Computed values

- Rh2PtSn in P4/mmm, No. 123: DFT-HSE06 average DOS within approximately ±0.4 eV of the Fermi level 0.505 states/eV per atom